RPBE on rescaled r2SCAN geometries run on trimolybdenum silicide (Pm-3n, #223), freestanding 1.16-nm-thick (100)-oriented thin film, 9 atomic layers thick, two Mo/Si-terminated surfaces, T = 300 K, current parallel to the more resistive in-plane <100> axis (remark: not checked against measurements) finished: ballistic conductance per width = 10.5 G₀/nm, ballistic conductance per cross-sectional area = 0.696 ×10¹⁵ S/m², ratio to the bulk's ballistic conductance per area = 0.866, ratio to the bulk's conductivity (at the same constant relaxation time) = 0.597
RPBE on rescaled r2SCAN geometries run on hafnium nitride (Fm-3m, #225), freestanding 0.65-nm-thick (111)-oriented thin film, 5-atomic-layer slab, Hf termination on both surfaces, 300 K, current ∥ [1-21] (remark: not checked against measurements; very sensitive to the Fermi level) finished: ballistic conductance per width = 5.34 G₀/nm, ballistic conductance per cross-sectional area = 0.630 ×10¹⁵ S/m², ratio to the bulk's ballistic conductance per area = 0.555, ratio to the bulk's conductivity (at the same constant relaxation time) = 0.200, share of the ballistic conductance in the majority spin channel = 28 %
PBEsol + non-self-consistent spin-orbit coupling on rescaled r2SCAN geometries run on cobalt monosilicide (P2₁3, #198), freestanding 1.1-nm-thick (100)-oriented thin film, 20 atomic planes, top and bottom Co/Si-terminated and truncated 0.87 Å above the next Co/Si plane, ordered Cl adatoms on the top face at a coverage of 5.2 nm⁻², 300 K, in-plane transport along the less conducting <100> axis (remark: not checked against measurements; functionals differ widely on its moments) finished: ballistic conductance per width (Fermi level shifted by -0.2 eV) = 3.22 G₀/nm, ballistic conductance per width (Fermi level shifted by -0.1 eV) = 3.39 G₀/nm, ballistic conductance per width (Fermi level shifted by +0.1 eV) = 3.13 G₀/nm, ballistic conductance per width (Fermi level shifted by +0.2 eV) = 2.51 G₀/nm
PBEsol on rescaled r2SCAN geometries run on dinickel silicide (Pnma, #62), freestanding 0.74-nm-thick (100)-oriented thin film, 18-layer slab, Ni-terminated on both sides, outermost Ni–Ni interlayer spacing 0.63 Å before relaxation, transport along [001] at 300 K (remark: not checked against measurements) finished: ballistic conductance per width (Fermi level shifted by -0.2 eV) = 5.05 G₀/nm, ballistic conductance per width (Fermi level shifted by -0.1 eV) = 5.19 G₀/nm, ballistic conductance per width (Fermi level shifted by +0.1 eV) = 4.97 G₀/nm, ballistic conductance per width (Fermi level shifted by +0.2 eV) = 4.95 G₀/nm
RPBE on rescaled r2SCAN geometries run on niobium arsenide (I4₁md, #109), freestanding 2.95-nm-thick (001)-oriented thin film, 20 atomic layers thick, inequivalent surfaces, Nb-terminated top covered by an ordered hydrogen overlayer at 8.3 atoms nm⁻², T = 300 K, current ∥ the more conductive in-plane ⟨100⟩ axis (remark: not checked against measurements; functionals differ widely on its moments) finished: ballistic conductance per width = 9.04 G₀/nm, ballistic conductance per cross-sectional area = 0.236 ×10¹⁵ S/m², ratio to the bulk's ballistic conductance per area = 4.41, ratio to the bulk's conductivity (at the same constant relaxation time) = 3.47, ratio to the clean film's ballistic conductance (along the same crystal direction) = 1.25
DFT (r2SCAN) run on ditantalum nitride (P-3m1, #164), freestanding 2.45-nm-thick (0001)-oriented thin film, 15 atomic planes, Ta termination top and bottom, bulk-truncated d12(Ta–N) = 1.26 Å, 300 K, I ∥ [1-100] (remark: not checked against measurements) finished: ballistic conductance per width (Fermi level shifted by -0.2 eV) = 15.9 G₀/nm, ballistic conductance per width (Fermi level shifted by -0.1 eV) = 16.2 G₀/nm, ballistic conductance per width (Fermi level shifted by +0.1 eV) = 16.1 G₀/nm, ballistic conductance per width (Fermi level shifted by +0.2 eV) = 16.6 G₀/nm
RPBE on rescaled r2SCAN geometries run on rhenium (P6₃/mmc, #194), freestanding 0.42-nm-thick (10-11)-oriented thin film, 4 atomic planes, top and bottom Re-terminated and truncated 0.35 Å above the next plane, [11-2-3] transport at 300 K (remark: not checked against measurements) finished: ballistic conductance per width (Fermi level shifted by -0.2 eV) = 6.76 G₀/nm, ballistic conductance per width (Fermi level shifted by -0.1 eV) = 6.67 G₀/nm, ballistic conductance per width (Fermi level shifted by +0.1 eV) = 4.93 G₀/nm, ballistic conductance per width (Fermi level shifted by +0.2 eV) = 6.12 G₀/nm
DFT (r2SCAN) run on scandium trialuminide (Pm-3m, #221), freestanding 1.3-nm-thick (110)-oriented thin film, thickness 9 atomic layers, two Al-terminated surfaces, plus an ordered top-side N adlayer, areal density 4.2 at./nm², T = 300 K, I ∥ [001] (remark: not checked against measurements) finished: ballistic conductance per width (Fermi level shifted by -0.2 eV) = 8.65 G₀/nm, ballistic conductance per width (Fermi level shifted by -0.1 eV) = 8.31 G₀/nm, ballistic conductance per width (Fermi level shifted by +0.1 eV) = 7.10 G₀/nm, ballistic conductance per width (Fermi level shifted by +0.2 eV) = 7.12 G₀/nm
RPBE on rescaled r2SCAN geometries run on NbP (I41md), free-standing 1.09 nm thick (112) film, 10 atomic layers, unlike faces with the top one Nb-terminated, with 3.4 H atoms/nm² adsorbed in an ordered layer on the top face, 300 K, current along [1-10] (remark: not checked against measurements; functionals differ widely on its moments) finished: ballistic conductance per width = 2.89 G₀/nm, ballistic conductance per cross-sectional area = 0.204 ×10¹⁵ S/m², ratio to the bulk's ballistic conductance per area = 2.98, ratio to the bulk's conductivity (at the same constant relaxation time) = 1.23, share of the ballistic conductance in the majority spin channel = 52 %, ratio to the clean film's ballistic conductance (along the same crystal direction) = 0.817
DFT (r2SCAN) run on Pd-Al compound Pd₂Al₃ (P-3m1, #164), freestanding 1.17-nm-thick (10-10)-oriented thin film, 10-atomic-layer slab, Al termination on both surfaces, 300 K, current ∥ [0001] (remark: not checked against measurements) finished: ballistic conductance per width = 4.98 G₀/nm, ballistic conductance per cross-sectional area = 0.330 ×10¹⁵ S/m², ratio to the bulk's ballistic conductance per area = 0.759, ratio to the bulk's conductivity (at the same constant relaxation time) = 0.610
PBEsol on rescaled r2SCAN geometries run on titanium monosilicide (Pnma, #62), freestanding 1.95-nm-thick (100)-oriented thin film, 24 atomic planes, Ti termination top and bottom, bulk-truncated d12(Ti–Si) = 0.86 Å, 300 K, I ∥ [001] (remark: not checked against measurements; very sensitive to the Fermi level) finished: ballistic conductance per width = 4.99 G₀/nm, ballistic conductance per cross-sectional area = 0.199 ×10¹⁵ S/m², ratio to the bulk's ballistic conductance per area = 0.810, ratio to the bulk's conductivity (at the same constant relaxation time) = 0.468
PBEsol + non-self-consistent spin-orbit coupling on rescaled r2SCAN geometries run on Os2Al3 (I4/mmm), free-standing 1.42 nm thick (001) film, 10 atomic layers, both faces Al-terminated and cut 1.26 Å above the next Os layer, 300 K, current along [110] (remark: not checked against measurements) finished: ballistic conductance per width (Fermi level shifted by -0.2 eV) = 13.3 G₀/nm, ballistic conductance per width (Fermi level shifted by -0.1 eV) = 10.5 G₀/nm, ballistic conductance per width (Fermi level shifted by +0.1 eV) = 8.05 G₀/nm, ballistic conductance per width (Fermi level shifted by +0.2 eV) = 7.07 G₀/nm